Calculated properties

Formula & Symmetry & Case & Method & Remark & Result \\
\hline
BiSbTe$_{3}$ & R3m & isolated sheet, number of layers: 1 & r²SCAN+D3(BJ) & doubtful & E$_{vac}$ − E$_{CBM}$ 4.20 eV \\
hcp Pt & P63/mmc & Ga substituting for Pt, 1 in 36 & DFT-PBEsol & - & cell parameter a 2.725 Å; cell length c 4.691 Å; average bond length at the dopant site (12 nearest neighbors) 2.746 Å; ΔV$_{atom}$/V$_{atom}$ -0.284 % \\